{"compound": "a 6-layer stack of WS2 in AbA CaC AbA BcB CaC AbA stacking", "system": "sites lettered from the bottom, anions in capitals", "method": "rev-vdW-DF2 with spin-orbit coupling", "remark": "not checked against measurements", "share of the valence band maximum on layer 6 from the bottom [%]": 16, "conduction band minimum relative to the vacuum above (at 0.53 of the way from Γ to K) [eV]": -4.586, "share of the conduction band minimum on layer 1 from the bottom [%]": 14, "share of the conduction band minimum on layer 2 from the bottom [%]": 44, "share of the conduction band minimum on layer 3 from the bottom [%]": 28, "share of the conduction band minimum on layer 4 from the bottom [%]": 10}
{"compound": "a 6-layer stack of MoS2 in AbA BcB CaC AbA BcB AbA stacking", "system": "sites lettered from the bottom, anions in capitals", "method": "r²SCAN+rVV10", "remark": "not checked against measurements", "share of the valence band maximum on layer 6 from the bottom [%]": 9, "conduction band minimum relative to the vacuum above (at K) [eV]": -4.552, "share of the conduction band minimum on layer 1 from the bottom [%]": 100, "share of the conduction band minimum on layer 2 from the bottom [%]": 0.00, "share of the conduction band minimum on layer 3 from the bottom [%]": 0.00, "share of the conduction band minimum on layer 4 from the bottom [%]": 0.00}
{"compound": "6-layer stack of BN in Ab Ca Ab Bc Ca Ab stacking", "system": "stacking notation starts at the bottom, capitals mark anions", "method": "r²SCAN+rVV10", "remark": "not checked against measurements", "share of the valence band maximum on layer 6 from the bottom [%]": 0.00, "conduction band minimum relative to the vacuum above (at M) [eV]": -1.070, "share of the conduction band minimum on layer 1 from the bottom [%]": 0.00, "share of the conduction band minimum on layer 2 from the bottom [%]": 2, "share of the conduction band minimum on layer 3 from the bottom [%]": 8, "share of the conduction band minimum on layer 4 from the bottom [%]": 24}